First-principles data

Within DFT (r2SCAN), ScRhB in P2/m (remark: the magnetic order is undecided) is found to have a magnetic moment of 0.00 μB/atom.
Within DFT (r2SCAN), monoclinic TcTi₂O₆ in P2₁/c is found to have a largest atomic moment of 1.60 μB, a magnetisation of 0.00 T and a lead of parallel spins over the best other order of -95 meV per magnetic atom.